1. CoGeS (#14), (100) facet, top layer S, then Co: r2SCAN tensile surface stress averaged over directions -1.9 N/m